Simulation summary

Within harmonic transition-state theory on optB88-vdW//rev-vdW-DF2, the reaction Ru(hfac)2(CO)2* → Ru(CF3C(O)CC(CF3)O)(hfac)(CO)2* + H* on Ru(0001) precovered with 0.6 hfac per nm² (1.59 nm² cell, hfac: hexafluoroacetylacetonate) (remark: the same calculation in rev-vdW-DF2 missed its lab check on clean surfaces' barriers; any barrier to entering the layer is left out; may be too fast, as any rise to the separated fragments isn't counted) is found to have a log10 of the reaction probability per collision from the gas (300 °C, if the layer doesn't block it) of 0.0.

Within r²SCAN on r²SCAN+rVV10 geometries, an N atom (in a molecule with no bond to the surface; bonded to 3 Si) of intact adsorbed trisilylamine on a-Al2O3 functionalized with OH at 7.2 groups/nm² (at a coverage of 0.90/nm²) (remark: one small patch, and a learned potential made the glass; the surface is metastable, as it has a lower form) is found to have a Bader charge of N (ground state) of -2.30 e, a Bader charge of N (with the core hole, counting its charge) of -1.72 e and an adsorbate's gain of Bader electrons with the core hole (which overstates the charge transfer) of 0.09.

Si at a subsurface interstitial site of Al-terminated Al3Ti(110) (energetically most favourable site up to 2.15 Å into the slab, at 1.4 Si atoms per square nanometre) was studied in rev-vdW-DF2 (remark: metastable, as a structure with a displaced host atom lies over 1 eV lower), where its largest displacement of a host atom equals 1.13 Å and its strain energy of the host lattice equals 2.75 eV.

the bond-breaking step Al(C2H5)Cl* → AlCl* + C2H5* on the Al/Cu-terminated (101) slab of θ-CuAl2 was studied in harmonic transition-state theory on optB88-vdW//rev-vdW-DF2 (remark: the same calculation in rev-vdW-DF2 missed its lab check on barriers), where its log10 of the forward rate constant in s⁻¹ (200 °C) equals 4.0, its log10 of the forward rate constant in s⁻¹ (300 °C) equals 5.5, its log10 of the forward rate constant in s⁻¹ (400 °C) equals 6.5 and its log10 of the backward rate constant in s⁻¹ (300 °C, per site at unit coverages) equals 6.6.